DFT results

Mo(C6H6)2 on the Mo/Si-terminated (110) surface of tetragonal MoSi2
functional: rev-vdW-DF2
d_max(Mo-C) within the adsorbate: 2.29 Å
longest C-C bond length in the adsorbate: 1.44 Å